{"compound": "Pb2GeSe3", "space_group": "P-3m1, trigonal", "method": "LDA", "bulk modulus K [GPa]": 62}
{"compound": "ordered Ge0.5Si1.5C3", "space_group": "Cm, monoclinic", "method": "PBE", "formation energy from the elements [eV atom⁻¹]": 0.51}